- silicon carbide (#216), intrinsic SF on (111), under 3% compressive strain along the plane's normal, counting the work against that constant stress: PBEsol on r2SCAN geometries (remark: not checked against measurements) planar fault energy 24.5 mJ/m²
- Al (Fm-3m), inclusion of four hexagonally stacked layers on (111), both faces together: PBEsol on r2SCAN geometries (remark: not checked against measurements) planar fault energy 284 mJ/m²